compound, space group, method, calculated band gap [eV]
CaHf(AsO4)2, #12, HSE06, 5.43
TiNbAl2, #119, r2SCAN, 0.00
WCoIr2, #63, r2SCAN, 0.00
Rb2RuCl4F2, #12, r2SCAN+rVV10, 0.81
ScFe5Al7, #44, r2SCAN, 0.00
Sc6IrAg5, #65, r2SCAN, 0.00
La2Fe2O7, Fd-3m, HSE06, 0.00
CsScSnCl6, #149, HSE06, 4.21
C17H15N3O4S, #2, HSE06, 2.93
NaAcBe2H8, #147, HSE06, 4.97
Rb4ScPu3Se8, R-3m, HSE06, 2.13
Ba3Sr3As2P4, P-62m, HSE06, 1.14
Cs2P2S6, #71, GW (G0W0@r2SCAN), 3.96
Ca5GeBr12, #12, HSE06, 4.49
Zr3Co2Au3, P-62m, r2SCAN, 0.00
ScHfNi2Sb2, #122, HSE06, 0.00